Computed values

formula; symmetry; system; functional; remark; average outward movement of the atoms coordinating the defect site [Å]; largest displacement of a host atom [Å]
zirconium molybdenum germanide Zr2MoGe6; C222, orthorhombic; neutral missing molybdenum atom, 36-atom cell; DFT (r2SCAN); -; 0.007; 0.093
V-Mo-Al compound V6MoAl; Pm-3, cubic; neutral missing aluminum atom, 32-atom cell; DFT (r2SCAN); -; -0.006; 0.020
Ba2AgZn3Sn4; P-4m2; neutral Sn-on-Zn antisite (4-fold site), 30-atom cell; DFT (r2SCAN); -; 0.146; 0.147
In6AsSb5; C2, monoclinic; neutral missing antimony atom (site 2 of 5), 36-atom cell; DFT (r2SCAN); -; -0.218; 0.743
RhNiAl2; P4/mmm; neutral Al-on-Ni antisite (next to 8 Al, 1 Ni and 5 Rh), 24-atom cell; DFT (r2SCAN); -; 0.051; 0.111
Ag2ZnAsS4; I-4, tetragonal; neutral antisite silver on the arsenic sublattice, 32-atom cell; DFT (r2SCAN); -; 0.114; 0.329
platinum rhodium sulfide PtRh2S4; I4_1/amd, tetragonal; neutral antisite platinum on the rhodium sublattice, 28-atom cell; DFT (r2SCAN); -; 0.027; 0.035
indium gallium aluminum nitride In4GaAl3N8; Cm, monoclinic; neutral missing indium atom (site 4 of 4), 32-atom cell; DFT (r2SCAN); -; 0.093; 0.217
shandite Ni3Pb2S2; -; neutral missing sulfur atom, 28-atom cell; DFT (r2SCAN); -; -0.058; 0.248
sodium scandium silver fluoride Na2ScAgF6; R3, rhombohedral; neutral antisite silver on the sodium sublattice (site 1 of 2), 30-atom cell; DFT (r2SCAN); -; 0.126; 0.186
Sc10Ge4N3; I4/mmm, tetragonal; neutral missing nitrogen atom (site 1 of 2), 34-atom cell; DFT (r2SCAN); -; 0.021; 0.047
magnesium copper oxide Mg7CuO8; P4/mmm, tetragonal; neutral missing oxygen atom (site 1 of 4), 64-atom cell; DFT (r2SCAN); -; 0.176; 0.220
La-Ag-Ga-Al compound La2Ag3GaAl4; P-4m2, tetragonal; neutral antisite aluminum on the lanthanum sublattice, 30-atom cell; DFT (r2SCAN); -; -0.011; 0.279
titanium platinum silicide TiPtSi; Pnma, orthorhombic; neutral antisite titanium on the silicon sublattice, 24-atom cell; DFT (r2SCAN); -; 0.046; 0.080
Be-Hf compound Be17Hf2; R-3m, rhombohedral; neutral missing beryllium atom (12-fold site), 38-atom cell; DFT (r2SCAN); -; 0.003; 0.064
Y-Cu-Ga compound YCu3Ga2; P6_3/mmc, hexagonal; neutral missing copper atom (7-fold site), 36-atom cell; DFT (r2SCAN); -; -0.143; 0.317
La-Ru-Zn compound La3Ru2Zn9; C2/m, monoclinic; neutral antisite ruthenium on the lanthanum sublattice (17-fold site), 28-atom cell; DFT (r2SCAN); -; -0.133; 0.967
Y-Ta-Al compound YTaAl; P4/nmm, tetragonal; neutral antisite tantalum on the aluminum sublattice, 24-atom cell; DFT (r2SCAN); -; -0.012; 0.072
chromium sulfide Cr5S8; C2/m, monoclinic; neutral missing chromium atom (site 3 of 3), 26-atom cell; DFT (PBEsol); not the ground state; 0.009; 0.185
titanium vanadium carbide TiVC; I-4m2, tetragonal; neutral missing carbon atom (next to 4 Ti and 2 V), 30-atom cell; DFT (r2SCAN); -; 0.018; 0.148
ZrSn3S5Se3; P3m1, trigonal; neutral antisite selenium on the tin sublattice (site 3 of 3), 36-atom cell; HSE06+D3; -; -0.011; 0.139
scandium silver telluride ScAgTe2; R3m, rhombohedral; neutral missing scandium atom, 28-atom cell; DFT (r2SCAN); -; -0.028; 0.135
hafnium zinc antimonide Hf5ZnSb3; P6_3/mcm, hexagonal; neutral missing hafnium atom (7-fold site), 36-atom cell; DFT (r2SCAN); -; -0.136; 0.208
CrAsSe; P2_13, cubic; neutral missing chromium atom, 24-atom cell; hybrid DFT (HSE06); -; 0.138; 0.302